First-principles data

crystal, space group, case, experimental value, theory, remark, result
zinc-blende HgSe(110) surface, -, 8.7-Å-thick slab, HgSe (F-43m): ionisation energy 5.8 eV (photoelectric threshold), SCAN, -, E_vac − E_VBM 5.50 eV
rhombohedral Sb2Se3, R-3m, "sheet, 3 layers", -, PBE+D4, -, cleavage energy 0.40 J/m^2
monoclinic Cl3 Li2 N3 Na1 Sc3(010) surface, #8, 10.0-Å-thick slab, -, DFT-r2SCAN, -, electron affinity χ 1.94 eV
cubic Ni3 S4, #227, "neutral vacancy on the S sublattice, 28 atoms/cell", -, DFT-PBE, -, DOS within ~0.4 eV of EF 0.587 states/eV per atom
orthorhombic Ba1 O2 S2 Sr1 Zn2(010) surface, #38, 9.6-Å-thick slab, -, DFT-r2SCAN, -, E_vac − E_VBM 4.82 eV
3R-MoSSe, R3m, "sheet, 1 layer", -, DFT (LDA), doubtful, E_vac − E_VBM 6.19 eV
anti-ThCr2Si2-type La2BiO2, -, "neutral H interstitial defect, 25 atoms/cell", -, PBE+D3(BJ), -, DOS within ~0.4 eV of EF 0.126 states/eV per atom
hexagonal Ag1 C2 K1 Mo2(11-20) surface, #187, 7.8-Å-thick slab, -, DFT-PBEsol, -, surface energy σ 1.18 J/m^2